Calculations on Mo_W at the (211) twin boundary in C11b WSi₂ (preferred segregation site, areal solute density 1/0.85 nm⁻²) with r²SCAN yield a minimum Mo-Si distance from the solute of 2.48 Å, a minimum Mo-W distance from the solute of 3.19 Å, a Bader charge on the Mo solute atom of 0.18 e and an atomic volume of the Mo solute (Voronoi) of 13.8 Å3.